Simulation summary

At the r²SCAN level, an O atom (bonded to 2 In, 1 Ga and 1 Zn; 3.81 Å from the defect) at interstitial H (charge -1; as a hydroxyl; nearest metals Ga at 2.3 Å, Ga at 2.4 Å, Ga at 2.7 Å, Zn at 2.7 Å and Zn at 2.7 Å) in amorphous InGaZnO4 (remark: such values missed their lab check; a learned potential made the glass; the structure isn't a minimum in HSE06; it may ionize in a larger cell; metals trap two of the electrons, and in HSE06 such forms are almost never as stable as charge +1; includes a lasting rearrangement of the glass) shows a ¹⁷O NMR quadrupolar coupling parameter C_Q of -3.14 MHz and an electric-field-gradient (EFG) asymmetry η of 0.26.

According to DLPNO-CCSD(T)/CBS//B3LYP-D4 plus ωB97M-V/SMD solvation with no outer waters and a literature proton hydration energy, the aqueous equilibrium [Si(C2H3O2)2(OH)2] + H2O ⇌ [Si(C2H3O2)2(OH)3]⁻ + H⁺ (ligand, in any protonation state: acetate) (remark: the same calculation in ωB97M-V/SMD missed its lab check; the method's mean absolute error on like measurements is 4.4 log units) has a negative base-10 logarithm of the acid dissociation constant at 25 °C of 4.4.

At the optB88-vdW//r2SCAN+rVV10 level, (cyclopentadienyl)tris(dimethylamido)hafnium adsorbed on a full inhibitor layer of aniline (bound by aniline → C6H6N* + ½ H2; 2.0 per nm²) on bare tungsten(110) (1.48 nm² cell) (remark: not checked against measurements; its electronic state is in doubt) shows a molecular E_ads, negative for exothermic adsorption of -1.22 eV.

At the transition-state theory on HSE06-D3(BJ)//r2SCAN+rVV10 level, the reaction O-H* + InCp → O-In* + CpH (InCp = (cyclopentadienyl)indium) on a-SiO2 with an OH site density of 4.1 sites/nm² (1.45 nm² cell, gas at 10 Pa) (remark: r2SCAN+rVV10 missed its lab check on sticking probabilities; one patch of a glass that a learned potential made; the slab has a lower form) shows a common logarithm of the rate coefficient for the reverse process (per second) at 250 °C of 7.1 and a log10 of the reaction probability at 250 °C of -2.3.

At the transition-state theory on optB88-vdW//r2SCAN+rVV10 level, the reaction O-H* + Ru(EtCp)2 → O-Ru(EtCp)* + EtCpH (Ru(EtCp)2 = bis(ethylcyclopentadienyl)ruthenium) at a full inhibitor layer of acetylacetone (enol) (bound by Hacac + OH* → C5H7O2* + H2O; 3.1 per nm²) on a-Ta2O5 with an OH site density of 4.7 sites/nm² (1.27 nm² cell, gas at 10 Pa) (remark: not checked against measurements; crowded by its periodic images; no saddle was found; one patch of a glass that a learned potential made; the products lie above the transition state; the slab has a lower form; with estimated vibrations) shows a base-10 logarithm of the per-site net rate in s⁻¹ at 150 °C, assuming no competing reactions of -10.3, a base-10 logarithm of the per-site net rate in s⁻¹ at 250 °C, assuming no competing reactions of -8.7 and a base-10 logarithm of the per-site net rate in s⁻¹ at 350 °C, assuming no competing reactions of -7.6.

At the ωB97M-V//ωB97X-D3(BJ) level, the gas-phase dissociation Ge(NHMe)(NEtMe) → Ge(NHMe) + NEtMe (remark: not checked against measurements) shows a D_0 of 3.00 eV.

At the HSE06 ΔSCF level, a Si atom (bonded to 4 O at 1.59 to 1.76 Å; 1.8 Å from the defect's centre; 4.3 Å into the amorphous SiO2 from the interface at the Ga face (0001) of GaN) at an O vacancy (charge +2; 4.4 Å into the amorphous SiO2 from the interface at the Ga face (0001) of GaN) in a stack of SiO2 on the polar faces of GaN (remark: atoms' shifts narrowly missed their lab check; one small model of the interface; includes a wider rearrangement of the stack; atoms move off their sites; the defect has rebonded away from its first site; the frozen core made Si's shifts 12% too large in test molecules) shows a Si 2p core-level shift relative to the same atom in the defect-free structure of 1.36 eV.

According to r2SCAN+rVV10//rev-vdW-DF2, the reaction Al(C2H5)3* → Al(C2H5)2* + C2H5* on Al-terminated θ-CuAl2(001) precovered with 2.2 dmap per nm² (1.83 nm² cell, dmap: 1-dimethylamino-2-propoxide) (remark: the same calculation in rev-vdW-DF2 missed its lab check on clean surfaces' barriers; the layer rearranges into a higher form than its reference, and a lower one may exist) has a transition-state energy relative to the gas-phase reactant of 0.12 eV.

According to r2SCAN+rVV10//rev-vdW-DF2, the reaction CH3C(CH)N* → CH3C(C)N* + H* on Mo(321) (remark: the same calculation in rev-vdW-DF2 missed its lab check) has an activation energy from the adsorbed reactant of 0.75 eV.

At the HSE06 level, a Si atom (bonded to 1 O at 1.65 Å and 3 N at 1.65 to 1.75 Å; 1.6 Å from the defect's centre; 0.3 Å into the amorphous SiO2 from the interface) at an O vacancy (charge 0; 1.4 Å into the amorphous SiO2 from the interface) in a stack of SiO2-on-Si3N4 structure (remark: one small model of the interface; atoms move off their sites) shows a silicon partial atomic charge (IAO scheme, ground state) of 1.54 e.

According to LC-ωPBE-D3(BJ)/SMD//B3LYP-D4, the aqueous cleavage of the Si-N bond of Si(NH2)F2-NHSiH3 (a cluster model of silicon nitride) by HF with H3O⁺ (3 further explicit waters, etchant at 1 mol/L, its parts already together, associative path) (remark: this method missed its lab check) has a ΔG of the reactant complex vs. separated reactants (25 °C) of 18.5 kJ/mol, a Gibbs energy of activation for TS1 measured from the separated reactants (Si-O formation and H transfer, 25 °C) of 27.5 kJ/mol, a free energy of intermediate 1 (adduct) at 25 °C with respect to the separated reactants of -21.2 kJ/mol, a Gibbs free energy of TS2 (3 H transfers) relative to the separated reactants at 25 °C of -19.0 kJ/mol, a G_rel of intermediate 2 (adduct, 25 °C, reference: reactants at infinite separation) of -25.9 kJ/mol and a G(TS3, H transfer) − G(isolated reactants) at 25 °C of -23.1 kJ/mol.

At the r2SCAN+SOC + Boltzmann transport with a constant mean free path level, CoTe2 (space group P-3m1) (r2SCAN structure) (remark: the same calculation in r2SCAN missed its lab check; without dispersion, so weakly bound layers or chains may lie too far apart; so anisotropic that a polycrystal's value can lie far from the mean) shows an effective carrier density derived from the magnitude of the averaged Hall coefficient at 295 K of 2.02 ×10²² cm⁻³ and a Hall mobility at 295 K normalized to a 1 nm mean free path of 1.85 cm2/V·s.